[r2SCAN] monoclinic Sr2Cu6ZnAl [C2/m, no. 12]: EFG Vzz (Sr) = -2.81 ×10²¹ V/m², EFG asymmetry (Sr) = 0.31, modulus of the strontium nuclear quadrupole coupling e²Qq/h = 20.7 MHz, highest ν_NQR(Sr) = 3.42 MHz, EFG Vzz (Zn) = -7.18 ×10²¹ V/m², EFG asymmetry (Zn) = 0.01